Calculated properties

- AlN [P63mc, no. 186], (10-10) cleavage with Ca replacing Al atoms at the fracture plane, wurtzite phase, Ca areal density 1.62 nm⁻², i.e. 1 per 4 in-plane primitive cells, no net charge, cleavage between atomic layers separated by 1.79 Å, mixed Al/N termination on each side: r²SCAN+rVV10 on r²SCAN geometries (remark: not checked against measurements; may depend on the slab's thickness) change in relaxed work of separation per Ca atom (bulk-to-surface segregation energy, negative if embrittling) -3.64 eV, relative change in relaxed work of separation with respect to the pure crystal -18.0 %, Griffith work of fracture after relaxation (both fracture surfaces together) 4.30 J/m²